DFT results

formula; symmetry; case; method; cell volume per atom [A^3/atom]
ordered Sn₀.₂₅Si₀.₇₅; Pmma; under uniaxial strain of +3% in the [010] direction; GFN1-xTB (tight binding); 25